DFT results

Crystal; System; Theory; Remark; Result
mono-F-terminated Si(111), one F per top-layer Si; "etch step (*Si)SiF3 + *Si-F → *Si + *Si + SiF4(g) (SiF4 leaving, with a neighbour's F; once the site has reacted with 2 F2), A = 1.15 nm² per surface cell"; HSE06-D3(BJ)//r2SCAN+rVV10; "r2SCAN+rVV10 missed its lab check on barriers; an adsorbed atom starts beneath the surface"; "energy barrier 1.03 eV; activation energy of the reverse reaction, measured from the adsorbed products 1.51 eV"
amorphous SiO2 film surface with an areal OH density of 4.1/nm²; "reaction O-H* + MoCl5 → O-MoCl4* + HCl at a full inhibitor layer of tris(dimethylamino)(methyl)silane (bound by SiMe(NMe2)3 + H* → SiC5H15N2* + C2H7N; 1.4 per nm²), slab cell with a surface area of 1.45 nm²"; rev-vdW-DF2//r2SCAN+rVV10; "not checked against measurements; from a constrained structure, not a true saddle; one patch of a glass that a learned potential made; the adsorbed precursor is ionized, so this holds only at about one per cell; the slab has a lower form"; ΔE‡ (from the adsorbed state) 0.72 eV